Computed values

MgMoN2 (space group P63/mmc), -1% uniaxial strain along [0001] by r²SCAN → static k value 15.1
orthorhombic barium disilicide (space group Pnma, orthorhombic), under uniaxial strain of +1.5% in the [001] direction, other dimensions fixed by r²SCAN (remark: doubtful) → static k value 17.6